Calculated properties

## the (101) surface of rutile (P42/mnm) GeO2, bare, lowest termination found
r²SCAN+rVV10 results
remark: not checked against measurements
specific surface energy: 2.06 J m⁻²

## α-Al2O3 (space group R-3c), interstitial W, net spin 1 μB at charge +5 and 0 μB at charge +4
DFT-r2SCAN results
remark: one charge is never the lowest (negative U); the same atoms are lower as another defect; it has rearranged away from the named sites; an unsure charge correction
offset ΔQ of the potential energy curve minima for charge states +5 and +4: 4.64 amu^½ Å
largest atomic displacement between the +5 and +4 charge states: 0.82 Å

## clean AlN(10-10) surface, C atom (bonded to 3 C and Ru; one of 2 alike) of intact adsorbed Ru(EtCp)2, surface coverage 0.59 nm⁻²
HSE06 ΔSCF on r²SCAN+rVV10 geometries results
remark: its lab check passed, but had no case like this; partly dissociated, with a bond stretched by over 18%
BE(C 1s) relative to E_vac of the surface prior to adsorption (single-line experimental calibration): 289.59 eV

## LaAlO₃ glass, reaction Al-O + NH3 → Al-NH2 + H-O of one molecule with one Al-O bond, at the bond site of the lowest-energy saddle point identified
rev-vdW-DF2 on r²SCAN+rVV10 geometries results
remark: barely checked against measurements; a learned potential made the glass; probably about 0.2 eV too low, to judge by coupled cluster on molecules; the search is unsure in glasses with a metal
activation energy relative to the molecule's lowest-energy state next to the bond: 0.92 eV

## an extra Rh atom in amorphous SiBCN with 8% H, charge -1, mean over cells' lowest sites
DFT-r2SCAN results
remark: this method missed its lab check; the glass is a bond-switching model; the guest binds to a flaw of the glass in some cells
d_min(Rh–X), X = any neighbouring atom: 2.04 Å

## Ga₂O₃ in the amorphous phase, O atom (neighbours Ga at 1.84 Å (which has 4 O), Ga at 1.85 Å (4 O), Ga at 2.11 Å (6 O); 3.77 Å from the defect) at an O vacancy (charge +2; the missing O was bonded to 3 Ga; nearest metals Ga at 1.6 Å, Ga at 2.5 Å, Ga at 2.7 Å, Ga at 3.2 Å and Ga at 3.3 Å)
LAK ΔSCF on r²SCAN geometries results
remark: not checked against measurements; a learned potential made the glass; without the cell's charged background, about 0.2 eV higher per unit of positive charge
ΔE_B(O 1s) with respect to the pristine-film O average: 0.08 eV

## a-InGaO (In:Ga = 1:1), O atom (bonded to 2 In and 1 Ga at 1.81 to 2.17 Å) (the higher in coupling of 2 such), defect-free quenched configuration #7
HSE06 on r²SCAN geometries results
remark: such values missed their lab check; a learned potential made the glass
C_Q(¹⁷O): 5.64 MHz

## HfZrO₄ (HZO) (space group #7), C_O-Si_Hf pair, polar orthorhombic phase, Hf and Zr in alternate (001) planes, charge -2, at a 4-fold site of O, C1 symmetry, atom: the defect's Si, with 3 O and 1 C as neighbours
DFT-r2SCAN results
remark: the structure may be metastable in r2SCAN
Einstein wavenumber ν̃_E in the stiffest direction with the remaining atoms held fixed: 590 cm⁻¹
ν̃_E (intermediate-stiffness axis, all other atoms fixed): 547 cm⁻¹
Einstein-oscillator wavenumber ν̃_E for one atom vibrating along its axis of smallest force constant in an otherwise rigid lattice: 495 cm⁻¹

## amorphous InGaZnO4, reaction Ga-O + CH3OH → Ga-OCH3 + H-O of one molecule with one Ga-O bond, at the bond with the lowest transition state found
PBE0-D3(BJ) on r²SCAN+rVV10 geometries results
remark: barely checked against measurements; a learned potential made the glass; probably about 0.2 eV too low, to judge by coupled cluster on molecules; the search is unsure in glasses with a metal; the molecule may have easier ways to react; includes the molecule's move from another atom, where it may react more easily
activation energy relative to the molecule's lowest-energy state next to the bond: 0.24 eV

## Ru (ruthenium) (space group #194), tensile loading in the [2-1-13] direction, uniaxial stress state
DFT-r2SCAN results
volume change at 1% tensile strain: 0.5 %
volume change at 2.5% tensile strain: 1.3 %
volume change at 5% tensile strain: 2.5 %

## β-Si₃N₄(0001) covered with NH₂ (6.0 nm⁻²) and NH (6.0 nm⁻²), band of the N-C stretch of CH2 bonded to C and N (mixed with the rock of CH3 bonded to C; C-C stretch of CH3 bonded to C; one mode per cell) at the reacting site after the step N-Hf(NH2)(NEtMe)2* + NH3 → N-Hf(NH2)2(NEtMe)* + HNEtMe (earlier: Hf(NEtMe)4 binds at N-H and loses NEtMe as HNEtMe, then NH3 replaces the grafted group's NEtMe with NH2, releasing HNEtMe), cell area 1.5 nm²
DFT-PBEsol results
remark: such values missed their lab check in r2SCAN+rVV10; the product may have lower forms
ω_harm: 876 cm⁻¹

## W on an Al site at the Σ7 (321)[-111] symmetric tilt grain boundary of CsCl-structured NiAl, one solute per 0.92 nm² of boundary area
RPBE results
remark: not checked against measurements
impurity segregation energy at the most favourable site with respect to a substitutional lattice site in bulk NiAl (negative = exothermic): -0.31 eV

## a-GaZnO (Ga:Zn = 2:1), Ga atom (bonded to 4 O at 1.83 to 1.87 Å) (the higher in coupling of 2 such), defect-free quenched configuration #5
HSE06 on r²SCAN geometries results
remark: such values missed their lab check; a learned potential made the glass
⁷¹Ga NMR quadrupolar coupling parameter C_Q: 14.6 MHz

## a Si vacancy near the interface of Hf0.5Zr0.5O2/SiO2 on Si(001), 7.2 Å into the Si from interface 1, the upper (001) face of Si against SiO2, at a site bonded to 4 Si
HISS results
remark: one site in one model; one charge is only metastable; a nearby site is lower; a lower state of another sort isn't counted; the same calculation in HSE06 missed its lab check
+2/+1 trap level above the silicon valence band edge: -0.02 eV

## a-InZnO (In:Zn = 5:1), In atom (neighbours O at 2.04, 2.10, 2.12, 2.13 and 2.15 Å; nearest metal In at 3.19 Å; 2.6 Å from the defect) at interstitial H (charge +1; as a hydroxyl; nearest metals In at 2.6 Å, In at 2.8 Å, In at 2.9 Å, In at 2.9 Å and In at 3.1 Å)
HSE06 on r²SCAN geometries results
remark: such values missed their lab check, which had only other elements; a learned potential made the glass
¹¹⁵In nuclear quadrupole coupling constant (C_Q): -148 MHz
quadrupole asymmetry parameter η: 0.88

## amorphous In-Ga-Zn-O (In:Ga:Zn = 3:2:1), In atom (with a share of the trapped electrons; neighbours O at 2.18, 2.18, 2.19 and 2.37 Å; nearest metal Ga at 2.68 Å; 1.85 Å from the defect) at an O vacancy holding one H (charge -1; as H on metal; the missing O was bonded to 1 In, 2 Ga and 1 Zn; nearest metals Ga at 1.8 Å, In at 1.9 Å, Ga at 2.3 Å, Zn at 2.3 Å and Ga at 3.5 Å)
r²SCAN ΔSCF results
remark: not checked against measurements; a learned potential made the glass; metals trap two of the electrons, and in HSE06 such forms are almost never as stable as charge +1; without the cell's charged background, about 0.2 eV higher per unit of positive charge
ΔE_B(In 3d) with respect to the pristine-film In average: -0.14 eV

## Au_4 cluster on the clean InP(110) surface, lowest-energy structure found, unreacted with the surface
rev-vdW-DF2 results
remark: the same calculation in r2SCAN+rVV10 missed its lab check; rests on an intact structure that is metastable against reacting with the surface; the flat form isn't level
E_b/n relative to isolated adatoms (positive = attractive): 0.51 eV
energy required to detach a single atom from the cluster onto the bare surface as an isolated adatom: 0.59 eV
formation energy per metal atom (reference: bulk metal): 0.49 eV
E_b = (E_slab + n E_atom − E_cluster/slab)/n: 2.88 eV
reaction energy for dissociation into adsorbed fragments of 2 and 2 atoms: 0.10 eV

## Re (rhenium) (space group #194)
DFT-r2SCAN results
remark: not checked against measurements
bulk Sharvin conductance per unit area in the [11-2-3] direction at 300 K: 1.40 ×10¹⁵ S/m²

## gaseous Hf(OtBu)2, name: bis(tert-butoxo)hafnium
binary-encounter-Bethe (BEB) theory on G0W0 levels//ωB97X-D3(BJ) results
remark: not checked against measurements
peak value of the total electron ionisation cross-section Q_ion: 32.6 Å²
electron energy at which the ionization cross section peaks: 72 eV

## amorphous In-Ga-Zn-O (In:Ga:Zn = 1:2:1), O atom (bonded to 1 In, 1 Ga and 1 Zn at 1.82 to 2.14 Å), defect-free quenched configuration #5
HSE06 on r²SCAN geometries results
remark: such values missed their lab check; a learned potential made the glass
C_Q(¹⁷O): 4.96 MHz

## NiSi (nickel monosilicide) (space group #62), W randomly substituted for Ni, Ni-site fraction 12%, overall site fraction 6.2/100, no phonons, direction-averaged
LDA + Kubo-Greenwood on PBEsol geometries results
remark: a cell changed shape, which a film might not allow
electrical resistivity in the T → 0 limit: 147 uOhm cm
ρ_res/c (c = defect concentration): 24 μΩ cm per % of sites

## CuAl₂ (copper dialuminide) (space group #140), vacancy-assisted Ir migration, begun from Ir on an Al site and an Al vacancy, lowest pair configuration with Ir relocated to an Cu site
optB86b-vdW on r²SCAN geometries results
remark: not checked against measurements; a lower, disordered structure isn't counted; activation energies built on it missed their lab check
3D migration barrier: 1.09 eV
peak energy of the highest impurity–vacancy exchange step, measured from the most strongly bound impurity–vacancy pair: 1.09 eV

## a-InZnO (In:Zn = 1:2), Zn atom (bonded to 4 O; 1.92 Å from the defect) at an O vacancy (charge +2; the missing O was bonded to 1 In and 3 Zn; nearest metals Zn at 1.9 Å, Zn at 2.3 Å, In at 2.3 Å, Zn at 2.6 Å and Zn at 2.9 Å)
DFT-r2SCAN results
remark: such values missed their lab check; a learned potential made the glass
⁶⁷Zn C_Q: 26.9 MHz
quadrupole asymmetry parameter η: 0.65

## gas-phase protolysis MoCp2Cl2 + HI → MoCp2ClI + HCl
r²SCAN-D4//ωB97X-D3(BJ) results
remark: the same calculation in ωB97M-V missed its lab check on transition metals' reaction enthalpies
ΔH of reaction at 298 K: -15.0 kJ/mol